Simulation summary

Calculations on a Ga atom (bonded to 4 O at 1.82 to 1.87 Å) in amorphous InGaZnO4 generated with a cooling rate of 3 K/ps (defect-free quenched configuration #8) with HSE06 on r²SCAN geometries (remark: such values missed their lab check; a learned potential made the glass; the sign means little, as η is near 1) yield a ⁷¹Ga quadrupolar coupling constant C_Q of -14.0 MHz.